DFT results

Q: What does DFT-r2SCAN give for an O vacancy with Mg in place of Hf beside it near the interface of amorphous HfO2 on amorphous In2O3 (d_int = 0.0 Å (in a-HfO₂, from interface #1)) (remark: one site in one model; the same calculation in HSE06 missed its lab check)?
A: The thermodynamic charge-state transition energy (+2/0) measured from the valence band top of amorphous In₂O₃ is 0.50 eV.